{"compound": "Li3IrO4", "space_group": "C2/m", "system": "193Ir Mössbauer spectrum", "method": "r2SCAN", "quadrupole splitting (Ir) [mm/s]": 1.16, "field gradient Vzz (Ir) [×10²¹ V/m²]": 7.04, "field gradient's asymmetry (Ir)": 0.67}
{"compound": "NbWIr2", "space_group": "Pmmm", "system": "193Ir Mössbauer spectrum", "method": "r2SCAN", "quadrupole splitting (Ir) [mm/s]": 0.02}
{"compound": "Sc3IrSi3", "space_group": "C2/m", "system": "193Ir Mössbauer spectrum", "method": "r2SCAN", "quadrupole splitting (Ir) [mm/s]": 2.04, "field gradient Vzz (Ir) [×10²¹ V/m²]": 12.1, "field gradient's asymmetry (Ir)": 0.78}
{"compound": "orthorhombic rubidium gold selenide RbAuSe", "space_group": "Cmcm", "system": "197Au Mössbauer resonance", "method": "r2SCAN+rVV10", "quadrupole splitting (Au) [mm/s]": -5.17, "field gradient Vzz (Au) [×10²¹ V/m²]": -48.7, "field gradient's asymmetry (Au)": 0.11}